Simulation summary

Task: estimate the PBE+D3(BJ) result for Sn4C3Ge (space group R3m, No. 160).
Answer: D(E) averaged from about 0.2 eV below to about 0.2 eV above E_F 0.175 states/eV per atom